## Y$_{6}$FeBi$_{2}$ (P-62m, #189)
DFT (PBEsol) results
unit cell dimension a: 8.237 Å
unit-cell edge length c: 4.116 Å
density: 6.915 g cm⁻³
average nearest-neighbor distance ⟨d$_{NN}$⟩: 3.054 Å

## TaCr$_{3}$Al$_{2}$C$_{2}$ (P3m1, #156)
SevenNet-l3i5 (machine-learned potential) results
bulk modulus: 169 GPa

## Gd$_{3}$O (P6$_{3}$22, #182)
r2SCAN meta-GGA results
remark: without LO-TO splitting
top zone-centre optical mode: 293 cm⁻¹

## ZnY$_{2}$Pd$_{3}$ (P4/mmm, #123), -1% biaxial strain in the (001) plane
SG4 results
volume: 18.3 Å³/atom